First-principles data

Crystal	Symmetry	Method	ΔH_mix relative to MgGeP2 (I-42d) and BeGeP2 (I-42d) [meV/atom]
Be3 Ge4 Mg1 P8	C2	MACE-MPA-0 (machine-learned potential)	36.28